Computed values

[r²SCAN+rVV10] KTcF4 [P21/c]: energy of formation = -2.54 eV per atom
[r²SCAN] CuHf3Se6 [P-31m]: energy of formation = -1.31 eV per atom
[r²SCAN] Cs2Cd3Nb2S9 [P1]: energy of formation = -1.08 eV per atom
[r²SCAN] EuAu2Al2 [I4/mmm]: energy of formation = -0.65 eV per atom
[r²SCAN] LiZnHB2O5 [P1]: energy of formation = -2.15 eV per atom
[r²SCAN+U+rVV10] Mn2FeCl6 [C2/m]: energy of formation = -1.50 eV per atom
[r²SCAN] Cr2VF6 [P21/c]: energy of formation = -2.79 eV per atom
[HSE] NaBaPtH3 [P63/mmc]: energy of formation = -0.53 eV per atom
[PBE+U] double perovskite Lu2NiMnO6: energy of formation = -2.70 eV per atom
[r²SCAN] Sr8(O2)9 [P-1]: energy of formation = -1.89 eV per atom
[GGA-PBEsol] CrMnAlC [P63mc]: energy of formation = -0.21 eV per atom
[r²SCAN] sodium metaborate [Pna21]: energy of formation = -2.35 eV per atom [measured: NaBO2 (R-3c): formation enthalpy -975.7 kJ/mol (298 K)]